Computed values

According to r2SCAN+rVV10, the reaction Si-O + H2 → Si-H + H-O of one molecule with one Si-O bond in porous OSG low-k dielectric (SiCOH) with Si:CH3 = 3:2 (represented by Si27C18O45H54) (in the final state of the reaction at Si in 4-fold O coordination, cleaving a typical 1.61 Å bond to O that linked 2 Si at an angle of 143°) (remark: the glass is a bond-switching model) has a partial charge of the attacked silicon from Bader analysis of 3.14 e, a net Bader charge on the departing O of -1.46 e, an AIM charge on the attacking hydrogen atom from the reactant molecule of -0.68 e and a Bader charge on the transferred H atom of 0.65 e. At the r2SCAN+rVV10 level, the reaction Si-C + HF → Si-F + H-C of one molecule with one Si-C bond in non-crystalline SiBCN with 8 atom % H (represented by Si28B24N54C8H10) (at one 1.82 Å bond picked for a low transition state, with the attacked Si bonded to 3 N and 1 C, and the leaving C to 1 B and 2 Si at angles of 106° and 133° to the bond, in the product) (remark: the glass is a bond-switching model; other bonds change too; the attacked bond doesn't fully break) shows a partial charge of the attacked silicon from Bader analysis of 3.10 e, a net Bader charge on the departing C of -2.06 e, an AIM charge on the fluorine atom from the reactant molecule of -0.88 e and a Bader charge on the transferred H atom of 0.08 e. According to r2SCAN+rVV10, the reaction Si-H + NH3 → Si-NH2 + H2 of one molecule with one Si-H bond in a-SiCN:H with 39 at.% H (modeled as Si36N22C28H54) (at one 1.49 Å bond picked as typical, with the attacked Si bonded to 2 H and 2 C, and the leaving H to 1 Si, with the molecule beside it, before it reacts) (remark: the glass is a bond-switching model) has a partial charge of the attacked silicon from Bader analysis of 2.71 e, a net Bader charge on the departing H of -0.68 e, an AIM charge on the nitrogen atom from the reactant molecule of -1.18 e and a Bader charge on the transferred H atom of 0.39 e.